DFT results

ordered NbW0.5Mo1.5 (Cmm2, No. 35) by GGA-PBEsol → bulk modulus 250 GPa
MgCd3STe3 (R3m) by PET-OMat-S (machine-learned potential) → bulk modulus 37 GPa
Ti3Au (P4/mmm, No. 123) by r²SCAN → bulk modulus 133 GPa
Tl4AsBi3 (P-43m, No. 215) by SevenNet-0 (machine-learned potential) → bulk modulus 36 GPa
Cd2SnPbPAs3 (P1, No. 1) by HSE → bulk modulus 54 GPa
GaBiO4 (Cmmm, No. 65) by SevenNet-l3i5 (machine-learned potential) → bulk modulus 139 GPa
InSbS (P21/m, No. 11) by GGA-PBEsol → bulk modulus 30 GPa
Sc5GaN6 (Pmmm, No. 47) by GGA-PBEsol → bulk modulus 213 GPa
LuCuO2 (P63/mmc, No. 194) by GGA-PBEsol → bulk modulus 135 GPa
BaScPd2Ga2 (P-3m1, No. 164) by HSE → bulk modulus 63 GPa
CuGa3P2Te2 (P-4m2) by GGA-PBEsol → bulk modulus 69 GPa
InGa5P5As (P3m1, No. 156) by GGA-PBEsol → bulk modulus 78 GPa
BaZn3 (P4/mmm, No. 123) by GGA-PBEsol → bulk modulus 36 GPa
Fe6CoNi2Pd3 (C2/m, No. 12) by GGA-PBEsol → bulk modulus 207 GPa
CsNaMgO2 (C2/c) by GGA-PBEsol → bulk modulus 52 GPa
RbNbS2 (P-6m2, No. 187) by MACE-MPA-0+D3(BJ) (machine-learned potential) → bulk modulus 91 GPa
AgCuPbSiTe4 (I-4, No. 82) by PET-OMat-S (machine-learned potential) → bulk modulus 37 GPa
Bi2ScAlO6 (R3, No. 146) by GGA-PBEsol → bulk modulus 121 GPa
MgZn3Hg2O6 (Pm) by GGA-PBEsol → bulk modulus 135 GPa
RbK2Cu3As2 (R-3m, No. 166) by GGA-PBEsol → bulk modulus 27 GPa
K3RbSeTe (R3m) by MACE-MPA-0 (machine-learned potential) → bulk modulus 12 GPa
Hf2NbS3Te3 (P3m1) by rVV10 → bulk modulus 34 GPa
Ca2O2Br2Cl (Cm, No. 8) by GGA-PBEsol → bulk modulus 29 GPa
PdGaIn4 (P4/mmm, No. 123) by PET-OMat-S (machine-learned potential) → bulk modulus 53 GPa